Computed values

With HSE06, we obtain for a complex of hafnium-site yttrium and zirconium-site lanthanum (Y(Hf)–La(Zr)) in ordered Hf₀.₅Zr₀.₅O₂ [No. 7] (polar orthorhombic phase, Hf and Zr in alternate (001) planes, charge -1, spin 1/2, about C1 symmetry, nucleus: O with 1 Hf at 2.06 Å, 1 O at 2.08 Å, 1 Zr at 2.13 Å and 1 La at 2.33 Å, with the most spin) (remark: this charge is never the stable one) a ¹⁷O A_iso of -56.7 MHz, an anisotropic part b of the ¹⁷O hyperfine interaction (A∥ = a_iso + 2b) of -87.0 MHz, an electric quadrupole interaction constant eQV_zz/h of O-17 of -9.25 MHz, an asymmetry parameter of the electric-field-gradient (EFG) tensor of 0.35, an atomic spin population (Voronoi partitioning) of 0.530 electrons and a s contribution to the site's PAW-sphere spin magnetisation of 0.011 electrons.